Simulation summary

## Ba12RhPt5 [C2/m]
r2SCAN+rVV10 results
mean atoms-in-molecules (AIM) basin volume for Ba: 44.2 Å³
mean atoms-in-molecules (AIM) basin volume for Rh: 41.5 Å³
mean atoms-in-molecules (AIM) basin volume for Pt: 43.4 Å³